Simulation summary

Compound & Symmetry & Case & Method & Near-Fermi-level density of states (DOS, window half-width ≈ 0.2 eV) [states/eV per atom] & Spin polarization near E$_{F}$ [%] & Largest atomic spin magnetic moment [Bohr magnetons] \\
\hline
In$_{2}$Ti$_{3}$ (10$\bar{1}$1) & R$\bar{3}$m, No. 166 & 3.9 Å film & r2SCAN & 0.632 & -29.21 & 1.037 \\